{"compound": "Cs4 O4 Ru1", "space_group": "C2/m", "method": "r2SCAN+rVV10", "gap slope with pressure [meV/GPa]": 4.6, "calculated gap slope with log volume [eV]": -0.14, "calculated least direct gap slope with log volume [eV]": -0.37, "log moment slope with log volume": 0.08, "hydrostatic bulk modulus [GPa]": 30.3}
{"compound": "C₈H₁₂HgN₂S₂", "space_group": "C2/c", "method": "r2SCAN+rVV10", "gap slope with pressure [meV/GPa]": -46.2, "calculated gap slope with log volume [eV]": 0.76, "calculated least direct gap slope with log volume [eV]": 0.72, "hydrostatic bulk modulus [GPa]": 16.4}
{"compound": "Ag1 Bi1 In4 S8", "space_group": "R3m", "method": "r²SCAN", "gap slope with pressure [meV/GPa]": 12.0, "calculated gap slope with log volume [eV]": -0.81, "calculated least direct gap slope with log volume [eV]": -1.18, "hydrostatic bulk modulus [GPa]": 67.2}
{"compound": "F8 Fe5 O2", "space_group": "P2₁", "method": "r2SCAN+U", "gap slope with pressure [meV/GPa]": -15.9, "calculated gap slope with log volume [eV]": 1.89, "calculated least direct gap slope with log volume [eV]": 1.80, "log moment slope with log volume": 0.09, "hydrostatic bulk modulus [GPa]": 119}
{"compound": "C5H8AgBrN2", "space_group": "C2/c", "method": "r2SCAN+rVV10", "gap slope with pressure [meV/GPa]": 25.8, "calculated gap slope with log volume [eV]": -0.33, "calculated least direct gap slope with log volume [eV]": -0.33, "hydrostatic bulk modulus [GPa]": 13.0}
{"compound": "Fe2 O11 V3 Zn1", "space_group": "P1̄", "method": "r2SCAN+U", "gap slope with pressure [meV/GPa]": -9.3, "calculated gap slope with log volume [eV]": 0.89, "calculated least direct gap slope with log volume [eV]": 0.84, "log moment slope with log volume": 0.02, "hydrostatic bulk modulus [GPa]": 95.9}
{"compound": "Ca2 S3 Sr1", "space_group": "Immm", "method": "r²SCAN", "gap slope with pressure [meV/GPa]": -37.4, "calculated gap slope with log volume [eV]": 2.16, "calculated least direct gap slope with log volume [eV]": 1.43, "hydrostatic bulk modulus [GPa]": 57.8}
{"compound": "C₁₂H₈CdN₂O₃S₂", "space_group": "P1̄", "method": "r2SCAN+rVV10", "gap slope with pressure [meV/GPa]": 19.4, "calculated gap slope with log volume [eV]": -0.41, "calculated least direct gap slope with log volume [eV]": -0.48, "hydrostatic bulk modulus [GPa]": 21.1}
{"compound": "Cu3 S8 Ta2 Tl3", "space_group": "C2", "method": "r2SCAN+rVV10", "gap slope with pressure [meV/GPa]": -75.8, "calculated gap slope with log volume [eV]": 1.79, "calculated least direct gap slope with log volume [eV]": 1.78, "hydrostatic bulk modulus [GPa]": 23.6}
{"compound": "Ba1 O4 Sr3", "space_group": "Cmmm", "method": "r²SCAN", "gap slope with pressure [meV/GPa]": -27.4, "calculated gap slope with log volume [eV]": 2.41, "calculated least direct gap slope with log volume [eV]": 2.41, "hydrostatic bulk modulus [GPa]": 88.0}
{"compound": "Si2NCl5", "space_group": "P21/c", "method": "r2SCAN+rVV10", "gap slope with pressure [meV/GPa]": 56.4, "calculated gap slope with log volume [eV]": -0.51, "calculated least direct gap slope with log volume [eV]": -0.55, "hydrostatic bulk modulus [GPa]": 9.0}
{"compound": "In4 S4 Si1", "space_group": "Cc", "method": "r2SCAN+rVV10", "gap slope with pressure [meV/GPa]": -113, "calculated gap slope with log volume [eV]": 2.66, "calculated least direct gap slope with log volume [eV]": 2.36, "hydrostatic bulk modulus [GPa]": 23.5}
{"compound": "Ba1 C1 F2 O3 Zn1", "space_group": "P6₃/m", "method": "r²SCAN", "gap slope with pressure [meV/GPa]": 64.8, "calculated gap slope with log volume [eV]": -4.28, "calculated least direct gap slope with log volume [eV]": -4.03, "hydrostatic bulk modulus [GPa]": 66.0}
{"compound": "Cd1 Ga1 N1 O1", "space_group": "Pca2₁", "method": "r²SCAN", "gap slope with pressure [meV/GPa]": 19.0, "calculated gap slope with log volume [eV]": -2.82, "calculated least direct gap slope with log volume [eV]": -2.82, "hydrostatic bulk modulus [GPa]": 148}
{"compound": "Cu1 La1 Mg1 P2", "space_group": "P3m1", "method": "r²SCAN", "gap slope with pressure [meV/GPa]": -11.0, "calculated gap slope with log volume [eV]": 0.88, "calculated least direct gap slope with log volume [eV]": 1.10, "hydrostatic bulk modulus [GPa]": 80.3}
{"compound": "KEu(SO₄)₂·H₂O", "space_group": "P2₁/c", "method": "r²SCAN", "gap slope with pressure [meV/GPa]": 58.3, "calculated gap slope with log volume [eV]": -1.50, "calculated least direct gap slope with log volume [eV]": -1.50, "log moment slope with log volume": 0.02, "hydrostatic bulk modulus [GPa]": 25.8}
{"compound": "Ce1 O5 Se1", "space_group": "C2/c", "method": "r²SCAN", "gap slope with pressure [meV/GPa]": -0.5, "calculated gap slope with log volume [eV]": 0.01, "calculated least direct gap slope with log volume [eV]": -0.05, "hydrostatic bulk modulus [GPa]": 11.2}
{"compound": "NaMgSb", "space_group": "P4/nmm", "method": "r2SCAN+rVV10", "gap slope with pressure [meV/GPa]": -26.5, "calculated gap slope with log volume [eV]": 0.80, "calculated least direct gap slope with log volume [eV]": 0.23, "hydrostatic bulk modulus [GPa]": 30.4}
{"compound": "Nb4 O15 Sr5", "space_group": "P3̄c1", "method": "r²SCAN", "gap slope with pressure [meV/GPa]": 12.1, "calculated gap slope with log volume [eV]": -1.57, "calculated least direct gap slope with log volume [eV]": -1.54, "hydrostatic bulk modulus [GPa]": 130}
{"compound": "Ba1 F4 Sr1", "space_group": "I4₁/amd", "method": "r²SCAN", "gap slope with pressure [meV/GPa]": 61.7, "calculated gap slope with log volume [eV]": -4.13, "calculated least direct gap slope with log volume [eV]": -5.18, "hydrostatic bulk modulus [GPa]": 66.9}
{"compound": "α-CdSO₄", "method": "r²SCAN", "gap slope with pressure [meV/GPa]": 53.8, "calculated gap slope with log volume [eV]": -3.41, "calculated least direct gap slope with log volume [eV]": -5.95, "hydrostatic bulk modulus [GPa]": 63.3}
{"compound": "Al4 As2 Ba1 O12", "space_group": "I4/m", "method": "r²SCAN", "gap slope with pressure [meV/GPa]": 54.2, "calculated gap slope with log volume [eV]": -9.63, "calculated least direct gap slope with log volume [eV]": -9.63, "hydrostatic bulk modulus [GPa]": 178}
{"compound": "Nb3 O24 Sc11", "space_group": "P1", "method": "r²SCAN", "gap slope with pressure [meV/GPa]": 2.6, "calculated gap slope with log volume [eV]": -0.46, "hydrostatic bulk modulus [GPa]": 181}
{"compound": "Au1 F6 Sr2", "space_group": "Cmce", "method": "r²SCAN", "gap slope with pressure [meV/GPa]": 3.1, "calculated gap slope with log volume [eV]": -0.21, "calculated least direct gap slope with log volume [eV]": -0.27, "log moment slope with log volume": 0.05, "hydrostatic bulk modulus [GPa]": 68.9}